formula; space group; case; functional; remark; result
TiSi; Pnma; dissolved In, rich limits set by the pure elements or spontaneous vacancies, ignoring other compounds; optB86b-vdW on r2SCAN geometries; the same calculation in r2SCAN missed its lab check; "equilibrium E_a for Si-vacancy-assisted diffusion from the ground-state site, Ti-rich 4.11 eV; equilibrium E_a for Si-vacancy-assisted diffusion from the ground-state site, Si-rich 5.65 eV"
IrSi; Pnma; solute La atoms, rich limits set by the pure elements or spontaneous vacancies, ignoring other compounds; RPBE on r2SCAN geometries; "the same calculation in r2SCAN missed its lab check; may not be converged with the cell's size; this route is in doubt"; "equilibrium E_a for Si-vacancy-assisted diffusion from the ground-state site, Ir-rich 1.56 eV; equilibrium E_a for Si-vacancy-assisted diffusion from the ground-state site, Si-rich 4.47 eV"
RhSi; Pnma; solute Co atoms, rich limits set by the pure elements or spontaneous vacancies, ignoring other compounds; PBEsol on r2SCAN geometries; the same calculation in r2SCAN missed its lab check; "equilibrium E_a for Si-vacancy-assisted diffusion from the ground-state site, Rh-rich 2.60 eV; equilibrium E_a for Si-vacancy-assisted diffusion from the ground-state site, Si-rich 7.92 eV"
CoSi2; Fm-3m; solute Sb atoms, rich limits set by the pure elements or spontaneous vacancies, ignoring other compounds; r²SCAN; "this method missed its lab check; this route is in doubt"; "equilibrium E_a for Si-vacancy-assisted diffusion from the ground-state site, Co-rich 3.21 eV; equilibrium E_a for Si-vacancy-assisted diffusion from the ground-state site, Si-rich 3.83 eV"
MoSi2; I4/mmm; solute In atoms, rich limits set by the pure elements or spontaneous vacancies, ignoring other compounds; RPBE on r2SCAN geometries; "the same calculation in r2SCAN missed its lab check; may not be converged with the cell's size; this route is in doubt"; "equilibrium E_a for Si-vacancy-assisted diffusion from the ground-state site, Mo-rich 2.00 eV; equilibrium E_a for Si-vacancy-assisted diffusion from the ground-state site, Si-rich 2.69 eV"